We ran hybrid DFT (HSE06) on Mn on Ga's site next to interstitial Li in wurtzite GaN in P63mc (charge +1, spin 2, about C1 symmetry, nucleus: Ga with 4 N at 1.93 to 1.99 Å, 3.06 Å from the atom with the most spin) (remark: the isotropic part lacks core polarization) and found that its gallium-69 hyperfine parameter along the principal axis of weakest coupling is 13.9 MHz, its intermediate-magnitude principal value of the ⁶⁹Ga hyperfine tensor is 14.4 MHz and its principal value of A(⁶⁹Ga) with the greatest magnitude is 17.4 MHz.